DFT results

Q: What does DFT (PBEsol) give for P42/nmc tetragonal Hf$_{0.5}$Zr$_{0.5}$O$_{2}$, Gd on 12.5% of cation sites, compensating O vacancies on 3.12% of O sites (film constrained in plane to the (111) net of the polar phase, biaxially strained by -2%, own lowest-energy orientation, alloy modeled by one Hf$_{14}$Zr$_{14}$Gd$_{4}$O$_{62}$ SQS) (remark: not checked against measurements; the tetragonal cell is distorted, and is tetragonal only on average; nearer to cubic than to tetragonal; 4f levels left out)?
A: The theoretical VBM–CBM gap (counting any defect levels) is 4.0 eV.

Task: estimate the r2SCAN meta-GGA result for AlN with dual cation substitution by Ca (8.33%) and Si (8.33%) in the layered-hexagonal (h-BN-type) phase, layers held planar (lattice-matched in plane to wurtzite (0001), biaxially strained by +3%, one SQS supercell (Al$_{40}$Ca$_{4}$Si$_{4}$N$_{48}$)) (remark: the same calculation in HSE06 missed its lab check).
Answer: theoretical VBM–CBM gap (counting any defect levels) 3.5 eV

Q: What does HSE06 on r2SCAN+rVV10 geometries give for Si-doped rocksalt GaN with Si on 12.5% of cation sites and charge-compensating cation vacancies on 4.17% (0 GPa, Ga$_{40}$Si$_{6}$N$_{48}$ quasirandom supercell, single configuration) (remark: this method missed its lab check)?
A: The theoretical VBM–CBM gap (counting any defect levels) is 2.2 eV.

Q: What does DFT (PBEsol) give for tetragonal (P42/nmc) HfO2 with Sn on 6.25% of the cation sites (clamped to the polar phase's (111) plane at -2% biaxial strain, in its own lowest orientation, one quasi-random Hf30Sn2O64 cell) (remark: not checked against measurements; the tetragonal cell is distorted, and is tetragonal only on average)?
A: The theoretical VBM–CBM gap (counting any defect levels) is 3.8 eV.